DFT results

r2SCAN+rVV10 with HSE06 band edges predicts that Pm-3m CsPbF3(100) on P-3m1 La2O2S(0001) has a valence offset (film less substrate) of 0.65 eV.